First-principles data

gas-phase InBr$_{2}$I fragmenting into InBr$_{2}$ and atomic iodine by ωB97M-V//ωB97X-D3(BJ) (remark: not checked against measurements) => energy required to break the bond at T = 0 K 2.53 eV
cubic W (#229), under equibiaxial tensile strain in the (110) plane, relaxed along the normal by r2SCAN => E$_{strain}$ at 0.8% biaxial strain 3.6 meV/atom, E$_{strain}$ at 2% biaxial strain 21.5 meV/atom, E$_{strain}$ at 4% biaxial strain 79.7 meV/atom, E$_{strain}$ at 6% biaxial strain 166.5 meV/atom, E$_{strain}$ at 8% biaxial strain 273.4 meV/atom
2H-MoS$_{2}$ (P63/mmc) doped on the Mo site to Ta/(Ta + Mo) = 12.5% (2.3×10²¹ cm⁻³), bulk layered material, ordered neutral dopants, lattice constants fixed at pristine r2SCAN+rVV10 values, SOC neglected by HSE06 on r2SCAN+rVV10 geometries (remark: not checked against measurements) => energy of the conduction valley at K relative to the band edge (undoped host) 0.002 eV
SiO$_{2}$ (amorphous, Si:OH = 6:1, model formula Si$_{36}$O$_{75}$H$_{6}$), one NH3 molecule, single-cell bottleneck in a ring containing 10 silicon and 10 oxygen atoms, center-to-nearest-atom distance 2.21 Å in the pristine glass, closest approach 2.02 Å between H and O by rev-vdW-DF2 on r2SCAN+rVV10 geometries (remark: not checked against measurements; the glass is a bond-switching model; a lower path may be missing) => permeation barrier (highest point on the lowest-barrier path through the glass, relative to the free gas) 0.43 eV, percolation barrier for diffusion through the glass, measured from the deepest site 1.34 eV
In$_{2}$O$_{3}$ (amorphous), In atom (with a share of the trapped electrons; neighbours O at 2.10, 2.12, 2.18 and 2.30 Å; nearest metal In at 2.87 Å; 5.38 Å from the defect) at interstitial H (charge -1; as a hydroxyl; nearest metals In at 2.6 Å, In at 2.7 Å, In at 3.0 Å, In at 3.1 Å and In at 3.2 Å) by r2SCAN ΔSCF (remark: not checked against measurements; a learned potential made the glass; it may ionize in a larger cell; metals trap two of the electrons, and in HSE06 such forms are almost never as stable as charge +1; includes a lasting rearrangement of the glass; without the cell's charged background, about 0.2 eV higher per unit of positive charge) => In 3d BE shift vs. mean In BE of the defect-free film -0.36 eV
Ru-doped Σ27(115)[1$\bar{1}$0] STGB in fcc Cu, solute coverage of one atom per 1.00 nm² by RPBE (remark: only its sign in r2SCAN was checked against measurements) => Rice-Wang strengthening energy per solute atom (positive = strengthening, negative = embrittling), solute in its most stable site on either fracture surface 0.08 eV
Mo(110), with half a layer of O in threefold hollows (2×1), O atom (bonded to C, and to 2 Mo of the surface; O-C 1.19 Å, O-surface Mo 2.40 to 2.56 Å) of intact adsorbed Mo(CO)6, coverage 0.89 per nm² by r2SCAN ΔSCF on r2SCAN+rVV10 geometries (remark: its lab check passed, but had no case like this; at best metastable, as a reacted form is lower) => E$_{B}$(O 1s) (E$_{F}$ = 0, calibrated to one experimental line) 532.67 eV
Ni–Cs pair (neutral atoms, isolated), spin-polarized (unrestricted), lowest state found by scalar-relativistic r2SCAN => number of excess majority-spin electrons at a distance of 0.7 Å 1, number of excess majority-spin electrons at a distance of 0.8 Å 1, number of excess majority-spin electrons at a distance of 0.9 Å 1, number of excess majority-spin electrons at a distance of 1 Å 1, number of excess majority-spin electrons at a distance of 1.1 Å 1, number of excess majority-spin electrons at a distance of 1.2 Å 1
amorphous-phase HfF$_{4}$, reaction Hf* + 4 F* + 2 NH3(g) → Hf vacancy + HfF4(NH3)2(g) at a top Hf atom (originally bonded to 6 F), 1.39 nm² surface cell by r2SCAN+rVV10 (remark: not checked against measurements; one site of one small amorphous model) => overall reaction energy per removed atom 0.95 eV
bare AlN(10-10), C atom (bonded to 3 H and Si; one of 3 alike) of intact adsorbed SiMe3Cl, coverage 1.08 per nm² by r2SCAN on r2SCAN+rVV10 geometries (remark: at best metastable, as a reacted form is lower) => C Bader charge (ground state) -0.81 e, q$_{Bader}$(C) with the core hole (hole charge included) -1.46 e, Bader electrons gained by the adsorbate upon core-hole creation (overestimates the charge transfer) 0.10, peak-to-peak variation of the initial-state carbon 1s shift among like atoms 0.34 eV
O-vacancy center near the interface of a nitrided SiO$_{2}$ gate dielectric on polar-oriented 4H-SiC, 0.9 Å into the amorphous SiO2 from interface 1, the Si face, (0001), of 4H-SiC against nitrided SiO2, at a site bonded to 2 Si, Fermi level at the VBM of 4H-SiC, against O2 molecules by HSE06 (remark: one site in one model; not checked against measurements) => defect formation energy in charge state +2 4.77 eV, defect formation energy in charge state +1 5.22 eV, defect formation energy in charge state 0 5.26 eV
reaction Al(C$_{2}$H$_{5}$)$_{3}$* + CuCl* → Al(C$_{2}$H$_{5}$)$_{3}$Cl* + Cu* on the Al-terminated θ-CuAl$_{2}$(001) surface by harmonic transition-state theory on RPBE//rev-vdW-DF2 (remark: further bonds break past the saddle) => 200 °C forward rate constant per site at unit coverages, log10(k/s⁻¹) 5.3, 300 °C forward rate constant per site at unit coverages, log10(k/s⁻¹) 6.5, 400 °C forward rate constant per site at unit coverages, log10(k/s⁻¹) 7.2